DFT results

Be4Ni3Al5O16 in C2/m, No. 12 / HSE06 / calculated minimum direct energy gap: 2.21 eV / density ρ: 4.38 g cm⁻³ / signed distance to the hull of all other phases (positive above): 95 meV atom⁻¹